Computed values

formula, symmetry, case, functional, remark, electron effective mass [m₀]
Ge2SSe, "Pmn21, No. 31", +1.6% biaxial strain in the (010) plane, DFT (LDA), doubtful: it relaxed to a cell whose proportions differ from the given one's by over 8%, 0.19